When solid Ga(C9H15O2)3 (C9H15O2 has SMILES CCCCC(C(C)=O)=C(C)[O-]) (hypothetical molecular crystal, P-1, primitive cell containing 2 f.u., structure prototype: the Co analog) is calculated with PBE0-D4//rev-vdW-DF2 (remark: the same calculation in rev-vdW-DF2 missed its lab check on differences between like compounds), the ΔE$_{sub}$ (static, no vibrations) is 168.9 kJ mol⁻¹, the ΔH$_{sub}$(298 K) estimated as ΔE$_{static}$ − 2RT is 163.9 kJ mol⁻¹ and the change in D4 dispersion energy on sublimation (static, gas minus crystal) is 181.6 kJ mol⁻¹.
We ran r²SCAN on amorphous silicon oxycarbide with 9% C and without H, containing one interstitial Ir atom (charge state +1, averaged over cells) (remark: the glass is a bond-switching model) and found that its Q$_{Bader}$(Ir) at the saddle point of the migration path is 0.18 e, its total magnetization at the diffusion saddle point is 0.0 Bohr magnetons, its nearest-neighbor distance of Ir at the transition state of migration is 2.00 angstrom and its strain energy of the amorphous host at the migration saddle point is 4.11 eV.
When a Mn dopant on a Ga site complexed with a F interstitial defect in wurtzite gallium mononitride (charge +2, spin 1/2, about Cs symmetry, nucleus: Ga with 4 N at 1.90 to 2.03 Å, 3.51 Å from the atom with the most spin) is calculated with HSE (remark: may be spin-contaminated; the isotropic part lacks core polarization), the principal value of A(⁶⁹Ga) closest to zero is 42.4 MHz, the middle principal value of A(⁶⁹Ga) by magnitude is 47.4 MHz and the principal value of A(⁶⁹Ga) with the greatest magnitude is 48.2 MHz.
When ZrSSe(S-Zr-Se)/SnS$_{2}$ in AbC AbC stacking, ZrSSe on top and its atoms listed from the bottom (sites labeled bottom to top, uppercase for anions and lowercase for cations, strained to the same lattice parameter) is calculated with DFT-LDA (remark: not checked against measurements), the E$_{v}$ vs. top-surface vacuum level is -5.905 eV and the CB edge position vs. top vacuum level is -5.628 eV.
We ran HSE06-D3(BJ)//r2SCAN+rVV10 on the etch step (*F)2GaF2 → the surface without it + GaF3(g) (GaF3 leaving; once the site has reacted with 3 F2) on GaSb(110) at zero adsorbate coverage (1.58 nm² slab cell) (remark: not checked against measurements; its electronic state is in doubt; other bonds change too) and found that its reaction energy including product desorption is 1.34 eV.
When interstitial Ta in ferroelectric LiNbO3 (R3c) is calculated with HSE (remark: a lower state may be missing; spin-orbit coupling matters here, and is left out; less sure for a partly filled d or f shell; a charge may not be stable; the host's gap is unsure; the guest may have taken a host atom's site; this method missed its lab check), the transition level ε(+4/+3) measured down from the CBM is 0.79 eV.
When the reaction CH3OH* → CH2OH* + H* on Ru(0001) precovered with 9.8 CO per nm² (1.02 nm² cell) is calculated with harmonic transition-state theory on r2SCAN+rVV10//rev-vdW-DF2 (remark: the same calculation in rev-vdW-DF2 missed its lab check on clean surfaces' barriers; any barrier to entering the layer is left out), the log10 of the reactive uptake coefficient at 300 °C, excluding site blocking by the layer is -3.4.
We ran ωB97M-V/SMD//B3LYP-D4 on Si–O bond cleavage in Si(OH)F$_{2}$-OSiH$_{3}$ (a cluster model of SiO$_{2}$) by H$_{3}$PO$_{4}$ in aqueous solution (no extra explicit H2O, [etchant] = 1 M, associative mechanism) (remark: this method missed its lab check) and found that its electronic energy of the post-reaction complex with respect to the separated reactants is -16.7 kJ mol⁻¹.